## Sn$_3$Se$_3$S (space group P2$_1$/m, No. 11)
HSE06 results
calculated monolayer energy gap: 0.73 eV

## Mg2Ge3O8 (space group C2/m), F on O's site, site 8j at 0.11 0.23 0.87
r2SCAN with HSE06 band edges results
number of unpaired electrons (q = +1): 0.00
number of unpaired electrons (q = 0): 1
number of unpaired electrons (q = -1): 0.00

## 2H-MoS$_2$ (space group P6$_3$/mmc, No. 194), v$_{\mathrm{S}}$
r2SCAN+rVV10 with HSE06 band edges results
zero-phonon line for hole capture in charge state -1: 0.96 eV
Franck-Condon shift d$_{FC}$ for capture of a hole by a center of charge -1: 0.07 eV
photoluminescence peak energy for radiative recombination of a valence-band hole with the defect in charge state -1: 0.89 eV
PL FWHM (300 K, hole capture, initial charge -1): 0.14 eV

## AgCuCdSiTe$_4$(103) slab (space group I-4, No. 82), outermost layer Ag, subsurface Te, from the bulk band edges
HSE06 results
E$_{vac}$ − E$_{VBM}$: 5.25 eV

## alpha-FeP$_4$(001) slab, outermost layer 2 P, subsurface Fe, from the bulk band edges
HSE06 results
E$_{vac}$ − E$_{VBM}$: 5.70 eV

## Ba$_6$In$_2$O(111) slab (space group Fm-3m, No. 225), outermost layer Ba$_3$In, subsurface O
r2SCAN results
workfunction: 2.78 eV

## AgCuGa2Se4 (space group I-4), (110) surface, ending in Se over CuGa, from the bulk band edges
r2SCAN results
EA: 4.75 eV

## monoclinic ZrO$_2$, Hf$_{\mathrm{Zr}}$-Ga$_{\mathrm{Zr}}$ pair
r2SCAN results
E$_b$ (energy cost of separating the pair) for Ga$_{\mathrm{Zr}}^{0}$ + Hf$_{\mathrm{Zr}}^{0}$ -> (Ga$_{\mathrm{Zr}}$–Hf$_{\mathrm{Zr}}$)$^{0}$: 0.01 eV
E$_b$ (energy cost of separating the pair) for Ga$_{\mathrm{Zr}}^{-}$ + Hf$_{\mathrm{Zr}}^{0}$ -> (Ga$_{\mathrm{Zr}}$–Hf$_{\mathrm{Zr}}$)$^{-}$: 0.02 eV